First-principles data

CCSD(T)//PBE0-D3(BJ) gives the gas-phase reaction InH2(NHMe) → InH2 + NHMe (remark: not checked against measurements) a bond dissociation enthalpy (BDE) at 298 K of 296.4 kJ/mol. PBE0-D3(BJ) gives the gas-phase reaction AuCl(vtms) → AuCl + SiMe3(vinyl) (vtms: vinyltrimethylsilane) (remark: this method missed its lab check) a bond dissociation enthalpy (BDE) at 298 K of 217.5 kJ/mol and a ΔS(298 K, 1 bar) for the reaction of 162 J/(mol K). r2SCAN-D4//PBE0-D3(BJ) gives the gas-phase reaction HfH4 → HfH3 + H (remark: not checked against measurements) a bond dissociation enthalpy (BDE) at 298 K of 320.9 kJ/mol. ωB97M-V//PBE0-D3(BJ) gives the gas-phase reaction ZrCl3(OiPr) → ZrCl3 + OiPr (remark: not checked against measurements) a bond dissociation enthalpy (BDE) at 298 K of 491.3 kJ/mol, a Gibbs free energy change of the reaction at 298 K and 1 bar of 443 kJ/mol, a Gibbs free energy change of the reaction at 500 K and 1 bar of 408 kJ/mol and a Gibbs free energy change of the reaction at 700 K and 1 bar of 373 kJ/mol. r2SCAN-D4//PBE0-D3(BJ) predicts that the gas-phase reaction SnMe2Cl2 → SnMeCl2 + Me has a bond dissociation enthalpy (BDE) at 298 K of 256.1 kJ/mol. ωB97M-V//PBE0-D3(BJ) predicts that the gas-phase reaction Cu(NEt2) → Cu + NEt2 (remark: not checked against measurements) has a bond dissociation enthalpy (BDE) at 298 K of 193.5 kJ/mol, a Gibbs free energy change of the reaction at 298 K and 1 bar of 155 kJ/mol, a Gibbs free energy change of the reaction at 500 K and 1 bar of 128 kJ/mol and a Gibbs free energy change of the reaction at 700 K and 1 bar of 103 kJ/mol. CCSD(T)//PBE0-D3(BJ) gives the gas-phase reaction ReCp(CO)2(PEt3) → ReCp(CO)2 + PEt3 (remark: not checked against measurements) a bond dissociation enthalpy (BDE) at 298 K of 305.3 kJ/mol. PBE0-D3(BJ) predicts that the gas-phase reaction PH2(SH) → PH2 + SH (remark: not checked against measurements) has a bond dissociation enthalpy (BDE) at 298 K of 278.5 kJ/mol and a ΔS(298 K, 1 bar) for the reaction of 141 J/(mol K). PBE0-D3(BJ) gives the gas-phase reaction BHEt2 → BEt2 + H (remark: not checked against measurements) a bond dissociation enthalpy (BDE) at 298 K of 414.0 kJ/mol and a ΔS(298 K, 1 bar) for the reaction of 116 J/(mol K). r2SCAN-D4//PBE0-D3(BJ) gives the gas-phase reaction W(nPr)F5 → WF5 + nPr a bond dissociation enthalpy (BDE) at 298 K of 204.3 kJ/mol.